First-principles data

| crystal | symmetry | system | functional | remark | surface energy [J/m²] |
|---|---|---|---|---|---|
| GdCuCd | P-62m | (10-10) slab, d_slab = 12.8 Å | HSE06 | doubtful: it includes the strain energy of another functional's geometry | 1.29 |
| InGa4P2As3 | I-4m2 | (100) slab, d_slab = 4.0 Å | PET-OMat-S (machine-learned potential) | - | 0.47 |
| CuGaAl | P4/nmm | (100) slab, d_slab = 10.2 Å | GAM | doubtful: it includes the strain energy of another functional's geometry | 0.99 |
| Sr3Al2Ge4 | C2/m | (110) slab, d_slab = 3.9 Å | r2SCAN | - | 0.81 |